DFT results

* Mo₅Ru (#123): DFT-r2SCAN density ρ 10.46 g/cc, average nearest-neighbour interatomic distance 2.697 Å, unit-cell edge length a 3.135 Å, lattice constant c 9.381 Å, mean radius of the first coordination shell around the molybdenum site 2.808 Å
* CsZnTlF₄ (#107), +1% [001] uniaxial strain: optB88-vdW strain energy 0.238 meV/atom, σ (uniaxial, tension positive) 0.429 GPa
* VPd (#51), +1.5% axial strain along [100] at fixed cross-section: MEAM (force field) (remark: without LO-TO splitting) top zone-centre optical mode 249 cm-1
* TiV₂TaC₄ (#25): SOGGA DOS within ~0.2 eV of E_F 0.422 states/eV per atom
* ZnSnBi2 (I-42d), +1.5% uniaxial strain along [001]: DFT-r2SCAN V/N 34.9 Å3/atom
* LaPdZnGa₂ (#119): HSE12+SOC DOS within ~0.2 eV of E_F 0.453 states/eV per atom
* KZn2AlO4 (I-42m): MACE-MPA-0 (machine-learned potential) Hill-averaged shear modulus G_H 39.70 GPa, Hill-averaged Young's modulus 104.2 GPa, elastic modulus C11 189.2 GPa, elastic modulus C12 97.52 GPa, elastic modulus C13 79.24 GPa, elastic modulus C33 77.87 GPa
* Sr₃AsClBr₂ (#123): HSEsol V/N 33.0 Å3/atom
* Pb₃Si₅ (#160): DFT-PBEsol V/N 26.9 Å3/atom
* NaGaPH (#156): PBEsol on HSE06 bands+SOC (remark: doubtful) hole drift mobility μ_p (∥ c, T = 300 K) 0.951 cm2/V·s
* Rb₂LaYTe₄ (#10): vdW-DF-cx (remark: doubtful) electron band mass 0.48 m_e
* Rb₂LiIrO₆ (#225): SevenNet-0 (machine-learned potential) heat of formation -0.98 eV atom⁻¹
* Rb₂SeF₄Br₂ (#139): vdW-DF3-opt2 heat of formation -1.97 eV atom⁻¹
* ScMnCo₄ (#216), fixed YMnCo₄ cell: LDA+U computed VBM–CBM gap 0.00 eV
* ordered GaAs₀.₅Sb₀.₅ (#8), +3% [100] uniaxial strain: DFT-PBEsol wavenumber of the lowest-lying optical phonon at the Brillouin zone centre (negative if imaginary) 47.53 cm-1
* NaBiSeTe (#160): PET-MAD-S 1.6 (machine-learned potential) (remark: without LO-TO splitting) top zone-centre optical mode 152 cm-1
* InSbGeTe₄ (#160), (0001) in-plane biaxial strain of -2%: r2SCAN+rVV10 strain perpendicular to the (0001) plane 2.058 %
* VRhPtZn (#119): DFT-r2SCAN V/N 13.8 Å3/atom
* PdAu4In (P-1): DFT-PBEsol DOS within ~0.4 eV of E_F 0.324 states/eV per atom
* B2 NiMn (#221), +0.8% [110] uniaxial strain: rSCAN magnetization M 2.40 μB per atom
* niobium monoselenide (#187): OFR2 V/N 17.6 Å3/atom
* Mo₆RhCu (#200): DFT-PBEsol wavenumber of the lowest-lying optical phonon at the Brillouin zone centre (negative if imaginary) 81.77 cm-1
* Sc₃In₃GaN₇ (#160): DFT-PBEsol Debye temperature from elastic constants 606.5 K
* CaFe2S4 (I4/m): LDA+U maximum site-projected spin moment 3.770 μB